Calculated properties

α-cristobalite SiO2(101) with 4.9 single silanols per nm², surface O atom (bonded to Si, and to Si of the adsorbate; 0.3 Å below the adsorbate-free surface's top heavy atom) beside the adsorbed product of the step O-Si(nPr)Cl2* + H → O-SiCl2* + C3H8 (earlier: Si(nPr)Cl3 binds at O-H and loses Cl as HCl), coverage 0.61 per nm² by HSE06 ΔSCF on r2SCAN+rVV10 geometries (remark: its lab check passed, but had no case like this; the product may have lower forms) => O 1s BE (vs. E<sub>vac</sub> of the adsorbate-free surface, one-point calibration to experiment) 538.23 eV, ΔE<sub>B</sub>(O 1s) relative to the substrate line 0.28 eV
hydroxylated α-Al2O3(0001), with 15.3 bridging OH per nm², surface O atom (bonded to H and 2 Al, and to Al of the adsorbate; donating 2 H bonds to O; 0.1 Å above the adsorbate-free surface's top heavy atom) beside the adsorbed product of the step O-AlMe2* + O3 → O-AlMe(OOOMe)* (earlier: AlMe3 monomer binds at O-H and loses Me as CH4), coverage 0.73 per nm² by PBEsol ΔSCF on r2SCAN+rVV10 geometries (remark: its lab check passed, but had no case like this; the product may have lower forms) => O 1s BE (vs. E<sub>vac</sub> of the adsorbate-free surface, one-point calibration to experiment) 536.21 eV, ΔE<sub>B</sub>(O 1s) relative to the substrate line 1.87 eV
hydroxylated monoclinic HfO2(-111), with 2.3 terminal OH and 2.3 bridging OH per nm², surface O atom (bonded to 3 Hf, and to Cl of the adsorbate; 1.1 Å below the adsorbate-free surface's top heavy atom) beside intact adsorbed ClF3, coverage 0.76 per nm² by HSE06 ΔSCF on r2SCAN+rVV10 geometries (remark: its lab check passed, but had no case like this; partly dissociated, with a bond stretched by over 18%; at best metastable, as a reacted form is lower) => O 1s BE (vs. E<sub>vac</sub> of the adsorbate-free surface, one-point calibration to experiment) 536.20 eV, ΔE<sub>B</sub>(O 1s) relative to the substrate line 1.01 eV